According to r²SCAN+rVV10, USb2O6 in P-3m1 has a calculated bandgap of 1.1 eV.
According to HSE06, Li₄(OH)₂Se in C2/m has a calculated bandgap of 3.7 eV.
At the r2SCAN level, BaGa₂PH₂ in C2/m shows a calculated bandgap of 0.0 eV.
According to DD-r²SCANH with spin-orbit coupling, SrSnSe₂ in P2₁/m has a calculated bandgap of 1.0 eV.
According to DD-r²SCANH, lithium metasilicate in Cmc2₁ has a calculated bandgap of 9.6 eV.
When SnSe (phase not stated) is measured, the band gap is 0.9 eV (indirect, bulk). At the HSE06 level, SnSe in P213 shows a calculated bandgap of 0.5 eV.
At the DD-r²SCANH with spin-orbit coupling level, WMo₂Se₄S₂ in P3m1 shows a calculated bandgap of 1.0 eV.
According to r2SCAN, SrSmCoO₄ in I4mm (remark: 4f levels left out) has a calculated bandgap of 0.6 eV.
According to HSE06, cadmium dolomite (Mg₀.₅Cd₀.₅CO₃) has a calculated bandgap of 5.7 eV.
At the HSE06 level, tetragonal lead tellurite shows a calculated bandgap of 3.8 eV.
At the r²SCAN+rVV10 level, Ba2PbO3 in P2 shows a calculated bandgap of 2.3 eV.
According to HSE06, Li₆Zr₄S₁₁ in C2/m has a calculated bandgap of 1.9 eV.